First-principles data

Calculations on Ga5P4Sb [R3m] (at 1.5 GPa) with HSE06 yield a computed energy band gap of 0.7 eV.
Calculations on CsI2 [C2/m] with r2SCAN (remark: without LO-TO splitting) yield a maximum zone-center phonon frequency (no LO-TO splitting) of 155 1/cm.
With PBEsol, we obtain for VTi₂Si₃ [Amm2] (biaxial ε∥ = +0.8%, (100) plane) (remark: without LO-TO splitting) a maximum zone-center phonon frequency (no LO-TO splitting) of 408 1/cm.
Calculations on PdAu2Zn [P4mm] with PBEsol yield a directionally averaged resistivity–mean free path product of 10.49 10⁻¹⁶ Ω m², a resistivity–mean free path product in the basal plane of 11.16 10⁻¹⁶ Ω m², a ρλ along the c-axis of 9.375 10⁻¹⁶ Ω m², a Voigt-Reuss-Hill Poisson ratio ν_VRH of 0.405, a polycrystalline longitudinal sound velocity of 3.738 km s⁻¹ and a polycrystalline transverse sound velocity of 1.494 km s⁻¹.
With PBEsol, we obtain for BaLaZn4 [P6/mmm] a DOS within ~0.4 eV of EF of 0.773 states/eV per atom.
Calculations on InAl3As2Sb2 [R3m] (at 1.5 GPa) with PBEsol yield a lowest zone-center optical phonon frequency (negative if imaginary) of 37.48 1/cm.
With HSE06, we obtain for RbCsI2O6 [Pm] a computed energy band gap of 4.3 eV.
With PET-OMAD-S (machine-learned potential), we obtain for ordered AlSb₀.₇₅As₀.₂₅ [R3̄m] a lowest zone-center optical phonon frequency (negative if imaginary) of 58.91 1/cm.
With r2SCAN, we obtain for Pb₃Ca₂O₈ [C2/m] (at 15 GPa) a mean atomic volume of 14 Å^3/atom.
Calculations on TaAgSe₃ [Cmcm] with PET-OMat-S (machine-learned potential) yield a compression modulus of 66 GPa.
Calculations on ordered Ge₀.₂Si₀.₈C [P3m1] with LDA yield a computed energy band gap of 1.4 eV.
Calculations on ZnLa₂Ca [P4/mmm] (biaxial ε∥ = -1.6%, (100) plane) with MS-PBEl yield a mean atomic volume of 33 Å^3/atom.